{"compound": "the gas-phase silylation Sc(N(CH3)2)3 + SiH4 → Sc(N(CH3)2)2(SiH3) + HN(CH3)2", "method": "transition-state theory with Eckart tunneling on PBE0-D3(BJ)//ωB97X-D3(BJ)", "remark": "not checked against measurements", "log10 rate constant (cm3 molecule-1 s-1, 100 °C, high-P limit)": -18.3, "log10 rate constant (cm3 molecule-1 s-1, 200 °C, high-P limit)": -16.1, "log10 rate constant (cm3 molecule-1 s-1, 300 °C, high-P limit)": -15.2, "log10 rate constant (cm3 molecule-1 s-1, 400 °C, high-P limit)": -14.6}
{"compound": "reaction Cu(dmap)2* → Cu(CH3N(CH3)CH2C(CH3)O)(dmap)* + H* on Al-terminated θ-CuAl2(001)", "system": "dmap: 1-dimethylamino-2-propoxide", "method": "RPBE//rev-vdW-DF2", "remark": "a bond is so stretched that an adsorbate may be little more than its pieces; the barrier may be too low, as DFT didn't follow the whole path; the barrier may be far too high, as the path may not begin at the reactant's lowest pose", "forward barrier E_a,fwd, referenced to the adsorbed reactant [eV]": 1.34}
{"compound": "HfC", "space_group": "Fm-3m", "system": "interstitial Fe", "method": "PBEsol on r2SCAN geometries", "remark": "not checked against measurements", "E_sol(Fe) vs. bulk Fe [eV]": 6.12}
{"compound": "substitutional Ga on the Si site near the interface of SiO2 on the polar faces of GaN", "system": "N-face (000-1) GaN/a-SiO2 interface 2, site 1.3 Å into the SiO2, bonded to 1 N + 3 O", "method": "hybrid DFT (HSE06)", "remark": "one site in one model; a metastable level; involves a charge at which the stack's own anions bond to each other; this method missed its lab check", "E_t − E_v (+1/0), GaN [eV]": 1.56, "E_C − E_t (+1/0, GaN) [eV]": 1.65, "E_t − E_v (+1/0), a-SiO2 [eV]": 2.61, "trap level (+1/0) below E_C of a-SiO2 [eV]": 4.86}
{"compound": "zircon-type ZrSiO4", "system": "defect pair of a substitutional P impurity at the Si site and a substitutional N impurity at the O site, global-minimum configuration found for each charge state", "method": "hybrid DFT (HSE06)", "remark": "not checked against measurements", "ΔE_f (q = -2, E_F = E_VBM) at a hydrostatic volume change ΔV/V_0 = -1.5% [meV]": 175, "ΔE_f (q = -2, E_F = E_VBM) at a hydrostatic volume change ΔV/V_0 = +1.5% [meV]": -187, "formation energy at -2% (001) biaxial strain relative to the unstrained crystal, charge state -2, Fermi level at the valence band maximum [meV]": 81, "formation energy at +2% (001) biaxial strain relative to the unstrained crystal, charge state -2, Fermi level at the valence band maximum [meV]": -134, "ΔE_form (-1% strain, uniaxial stress ∥ [100], q = -2, E_F at VBM, most stable orientation) [meV]": 12, "ΔE_form (+1% strain, uniaxial stress ∥ [100], q = -2, E_F at VBM, most stable orientation) [meV]": -30}
{"compound": "Si2Cl6 adsorbed on amine-functionalized monoclinic HfO2(001) with bridging NH2 and bridging OH at 3.8 and 3.8 per nm², respectively", "system": "0.95 intact molecules per nm²", "method": "HSE06-D3//r2SCAN+rVV10", "remark": "not checked against measurements; the surface is metastable, as it has a lower form", "electronic adsorption energy ΔE_ads, exothermic negative [eV]": -1.99}
{"compound": "bixbyite diindium trioxide", "space_group": "Ia-3", "system": "substitutional Ru impurity at the In site, indium site with S6 site symmetry, charge +2, 3 unpaired electrons", "method": "HSE06 (partly with r2SCAN force constants) + T-matrix", "remark": "not checked against measurements; the defect's scattering is probably a little low; a charged defect's resonance can depend on the cell's size; leaves out scattering by the defect's spin or reorientation; the change in the bonds probably reaches beyond the atoms calculated", "lowest resonance frequency of phonon scattering from scattering phase shifts, sharp and broad resonances alike [THz]": 3.2}
{"compound": "(101) surface of α-cristobalite SiO2 with 4.9 Q³ silanols/nm²", "system": "band of the Si-O stretch of OH bonded to Hf and Si (one mode per cell) at the reacting site before the step O-HfBr3* + H → O-HfBr2* + HBr (earlier: HfBr4 binds at O-H and loses Br as HBr), A_cell = 1.6 nm²", "method": "rev-vdW-DF2", "remark": "not checked against measurements; less sure, as it couples to atoms that were held", "I_IR per cell (E ⊥ surface) [km/mol]": 39}
{"compound": "the reaction HCOOH* → HCO* + OH* on Ru(0001) precovered with 1.3 chd per nm²", "system": "1.59 nm² cell, chd: 1,3-cyclohexadiene", "method": "rev-vdW-DF2", "remark": "the search may have missed a lower arrangement of the layer", "transition-state C–O bond length for the bond being broken [Å]": 1.94, "TS imaginary mode frequency with a frozen slab (absolute value) [1/cm]": 276, "total net Bader charge of the adsorbed species in the TS geometry [e]": -0.80, "zero-point energy correction to the forward activation energy [eV]": -0.05}
{"compound": "isolated Ta adatom at a close-packed step edge of Pt(100)", "method": "r2SCAN+rVV10", "remark": "this method missed its lab check on barriers; the adatom is metastable, as it's lower once it enters or rearranges the surface", "edge-diffusion activation barrier at the lower step edge (hop mechanism) [eV]": 1.100}
{"compound": "AlH3(N(CH3)3) adsorbed on Ir(111) precovered with 1.9 hfac per nm²", "system": "1.61 nm² cell, hfac: hexafluoroacetylacetonate", "method": "rev-vdW-DF2", "remark": "it may split as it lands", "net Bader charge of the adsorbate [e]": 1.59, "adsorption-induced work function shift Δφ [eV]": -1.25, "highest harmonic wavenumber of the adsorbate [1/cm]": 3058}
{"compound": "gaseous SnCpMe3", "system": "name: (cyclopentadienyl)trimethyltin", "method": "binary-encounter-Bethe (BEB) theory on G0W0 levels//ωB97X-D3(BJ)", "remark": "this method missed its lab check", "total electron ionization (EI) cross-section maximum [Å²]": 26.8}
{"compound": "gas-phase reaction Nb(CH3)3Cl2 → Nb(CH3)3Cl + Cl", "method": "a collision-limit estimate on ωB97M-V//PBE0-D3(BJ) with Lindemann falloff", "remark": "not checked against measurements", "upper-limit log10 k (k in s⁻¹) at 300 °C with 100 Pa of N2 as bath gas": -15.2}
{"compound": "ordered Hf0.5Zr0.5O2", "space_group": "Pc", "system": "substitutional Sc impurity at the Hf site, polar orthorhombic phase, Hf and Zr in alternate (001) planes, charge 0, spin 1/2, about C1 symmetry, nucleus: Zr with 7 O at 2.02 to 2.27 Å, 2.27 Å from the atom with the most spin", "method": "hybrid DFT (HSE06)", "remark": "a lower, rearranged state exists", "C_Q(⁹¹Zr) [MHz]": -35.0, "asymmetry of the EFG tensor": 0.30, "Voronoi atomic spin population ρ [electrons]": -0.010, "PAW-sphere s spin population of the atom [electrons]": -0.002, "N_d↑ − N_d↓ in the atom's PAW sphere [electrons]": -0.007}
{"compound": "the reaction Ti(N(CH3)2)Cl* → TiCl* + N(CH3)2* on N/Ti-terminated TiN(100)", "method": "rev-vdW-DF2", "remark": "this method puts whole depositions too far uphill", "reaction energy relative to isolated adsorbed species, without coadsorbate interactions [eV]": 1.74}
{"compound": "the reaction AlHCl2* → AlHCl* + Cl* on Al-terminated D023-ZrAl3(110)", "method": "r2SCAN+rVV10//rev-vdW-DF2", "remark": "this method puts whole depositions too far uphill", "reaction energy relative to isolated adsorbed species, without coadsorbate interactions [eV]": 0.17}